DFT results

formula, case, method, aluminum–carbon distance for the bond that the reaction forms [angstrom], bond order (Mayer) of the Al–C bond formed on going from reactants to products
intermediate of the gas-phase ligand exchange Ti(CH3)2Cp2 + AlCl3 → Ti(CH3)2CpCl + AlCpCl2, "singlet state, old and new bonds both present", ωB97X-D3(BJ), 2.05, 0.98